DFT results

crystal, space group, system, method, remark, result
amorphous SiO2 with 4.1×10¹⁴ OH/cm², -, "reaction O-Si(SiCl3)Cl2* + H2O → O-Si(SiCl3)Cl(OH)* + HCl (co-reactant's ligand exchange; following O-H* + Si2Cl6 → O-Si(SiCl3)Cl2* + HCl; the grafted Si is bonded to one O of the surface; SiCl3 = trichlorosilyl), periodic surface cell, 1.45 nm²", ωB97M-V//r2SCAN+rVV10, not checked against measurements; one patch of a glass that a learned potential made, "E_ads before reaction (negative = bound) -0.49 eV; reaction energy after desorption of the gaseous product, relative to the separated reactants -0.25 eV; reaction energy to the adsorbed product state, referenced to the separated reactants, before desorption -0.46 eV; desorption energy of the gaseous product 0.21 eV"
free-standing (010) slab of monoclinic (P21/c) Hf0.5Zr0.5O2 with 6 cation layers, -, "Hf and Zr occupying alternate planes, +1.5% equibiaxial strain, adsorbate-free", r2SCAN+rVV10, this method missed its lab check, "expansion (+) or contraction (−) of the 1–2 cation layer spacing relative to bulk (numbering starts at the outermost layer, both faces averaged) -8.0 %; expansion (+) or contraction (−) of the 2–3 cation layer spacing relative to bulk (numbering starts at the outermost layer, both faces averaged) 2.2 %; expansion (+) or contraction (−) of the 3–4 cation layer spacing relative to bulk (numbering starts at the outermost layer, both faces averaged) -0.6 %"
"TiN (100), bare", -, "reaction [C6H18NSi2]* + MoO2Cl2 → Cl* + [C6H18NSi2]MoO2Cl* at a full inhibitor layer of hexamethyldisilazane (bound by SiMe3(NHSiMe3) → Si2C6H18N* + ½ H2; 1.7 per nm²), simulation cell cross-section 1.78 nm²", r2SCAN+rVV10, not checked against measurements; its electronic state is in doubt, overall energy change of reaction from isolated reactants to isolated products -0.17 eV
3C-SiC, F-43m, "Si-site vacancy (V_Si), 3C polytype, charge +1, spin 1/2, about C2v symmetry, nucleus: C with 3 Si at 1.86 to 1.87 Å, 3.44 Å from the atom with the most spin, mean of 2 alike", r2SCAN on HSE06 geometries, "a lower, rearranged state exists; the state is in doubt; may be spin-contaminated; in a test radical the isotropic part was over 25% off the all-electron value", A_iso(¹³C) -97.2 MHz; b(¹³C) (where A∥ = a + 2b) -41.3 MHz
Ta, Im-3m, Ca replacing Ta at the peak of the γ-surface path for a 1/2[1-11] displacement on (110), r²SCAN, not checked against measurements, "ΔE_seg (site adjacent to the fault plane, nearest position, negative = segregation favored) -0.603 eV; change in fault energy per 1% of sites, estimated for a dilute random solid solution -23.4 mJ/m²"
one nickel atom on an unsupported 1T-phase PtSe2 monolayer with one selenium vacancy on the upper side, -, "initial adsorption site, atom arriving from below", r2SCAN+rVV10, this method missed its lab check, z (mid-plane of the sheet = 0) -0.09 Å
"bare Si(100), with buckled dimers (p(2×2))", -, "S atom (in CH3S; bonded to C, and to Si of the surface) of reacted MeSH (split into CH3S (on Si) and H (on Si)), coverage 0.85 per nm²", PBEsol ΔSCF on r2SCAN+rVV10 geometries, not checked against measurements; other products may be lower, core-level S 2p3/2 binding-energy shift (relative to S bonded to H and C in gaseous MeSH) -2.24 eV
gas-phase electron-impact dissociative ionization e + HfF4(AsH3) → HfF3(AsH3)⁺ + F + 2e, -, -, r2SCAN-D4//ωB97X-D3(BJ), not checked against measurements, 0 K thermochemical threshold energy 13.09 eV